{"formula": "Sc3AlN4", "sg": "I4/mmm", "case": "under biaxial strain of +1% in the (001) plane, other dimensions fixed", "xc": "optB88-vdW", "electron effective mass [m_e]": 0.25}
{"formula": "α-TiPt", "xc": "PBEsol", "lowest optical phonon frequency at Γ (imaginary shown as negative) [1/cm]": 71.08}
{"formula": "chalcopyrite CuGaTe2", "sg": "I-42d", "xc": "PBEsol", "crystallographic density D_x [g/cm³]": 6.017, "mean nearest-neighbour distance [Å]": 2.568, "cell parameter a [Å]": 5.988, "unit-cell parameter c [Å]": 11.96, "average distance between Ga and its 4 nearest neighbours [Å]": 2.642, "experiment": "density = 5.99 g/cm³ (chalcopyrite), a = 6.013, c = 11.93 Å (chalcopyrite, 298 K)"}
{"formula": "InGaN2", "sg": "P-4m2", "case": "uniaxially strained by +2.4% along [001]", "xc": "PBEsol", "cell parameter a [Å]": 3.305, "unit-cell parameter c [Å]": 4.891, "crystallographic density D_x [g/cm³]": 6.607, "mean nearest-neighbour distance [Å]": 2.017, "minimum first-shell distance around Ga [Å]": 1.976, "d_max from Ga to its first coordination shell [Å]": 1.976}